The band of the Mo-O stretch of O bonded to Mo (one mode per cell) at the reacting site before the step O-MoOCl3* + H → O-MoOCl2* + HCl (earlier: MoOCl4 binds at O-H and loses Cl as HCl) on hydroxylated α-cristobalite SiO$_{2}$(101) (single silanols, 4.9 OH/nm²) (cell area 1.6 nm²) was studied in DFT (PBEsol), where its average bond length for the stretching mode equals 1.658 Å.